Within r2SCAN, a neutral Nb vacancy (4-fold site) in Nb3Ga2 [P4/mbm] (30-atom cell, Ga-rich) is found to have a formation enthalpy of 2.98 eV.
Within MACE-MPA-0 (machine-learned potential), a neutral interstitial B atom in MoW2N3 [P-6m2, #187] (biaxially strained by +2% in the (0001) plane, supercell of 24 atoms, pure-element chemical potentials) is found to have a formation enthalpy of 2.96 eV.
A neutral Ti vacancy (next to 6 C) in Ti2CN [R-3m, #166] (32-atom simulation cell, with respect to the elemental phases) was studied in PET-OMat-S (machine-learned potential), where its formation enthalpy equals 7.29 eV.
A neutral interstitial O atom in TaZrC2 [P4/mmm, #123] (32-atom simulation cell, with respect to the elemental phases) was studied in WC (remark: doubtful: it includes the strain energy of another functional's geometry), where its formation enthalpy equals 1.23 eV.